First-principles data

- Ag2CdSiSeS3 (Cm): TASK calculated difference between the minimum direct gap and the fundamental gap with the TASK functional 0.14 eV